Calculated properties

| crystal | system | method | remark | result |
|---|---|---|---|---|
| gaseous IrO2H2 | name: dihydridodioxoiridium | B2GP-PLYP-D3(BJ)//ωB97X-D3(BJ) | not checked against measurements; a ground state's spin is unsure | adiabatic electron affinity EA_ad 1.55 eV |
| gaseous Hf(MeCp) | name: (methylcyclopentadienyl)hafnium | CCSD(T)//ωB97X-D3(BJ) | not checked against measurements; spin-contaminated; a ground state's spin is unsure; more diffuse functions might bind the anion more | adiabatic electron affinity EA_ad 0.37 eV |
| gaseous HCl | name: hydrogen chloride | r2SCAN-D4//ωB97X-D3(BJ) | not checked against measurements; the ion is at best metastable | electron affinity (adiabatic, anion in loosely held pieces) -0.40 eV; vertical electron detachment energy of the weakly bound anionic fragment complex 2.33 eV |
| gaseous CF3CH2CHF2 | name: 1,1,1,3,3-pentafluoropropane | CCSD(T)//ωB97X-D3(BJ) | not checked against measurements; the ion is at best metastable | adiabatic electron affinity EA_ad (anion undergoes rearrangement) -0.45 eV; anion vertical detachment energy (after anion rearrangement) 1.88 eV |
| gaseous Fe(C4H6)(CO)3 | name: (butadiene)tricarbonyliron | PBE0-D3(BJ)//ωB97X-D3(BJ) | not checked against measurements; the double hybrid and the other functionals disagree | adiabatic electron affinity EA_ad (anion undergoes rearrangement) 0.95 eV; anion vertical detachment energy (after anion rearrangement) 2.69 eV |
| gaseous Ir(EtCp)(cod) | name: (1,5-cyclooctadiene)(ethylcyclopentadienyl)iridium | PBE0-D3(BJ)//ωB97X-D3(BJ) | not checked against measurements; the ion is at best metastable | adiabatic electron affinity EA_ad -0.73 eV; vertical detachment energy (VDE) of the anion 0.34 eV |
| gaseous CF3O | name: trifluoromethoxy radical | r2SCAN-D4//ωB97X-D3(BJ) | this method's mean absolute error is over its lab check's limit | adiabatic electron affinity EA_ad 4.36 eV |
| gaseous Mo(tBu)F4 | name: (tert-butyl)tetrafluoromolybdenum | ωB97M-V//ωB97X-D3(BJ) | not checked against measurements | adiabatic electron affinity EA_ad 2.79 eV |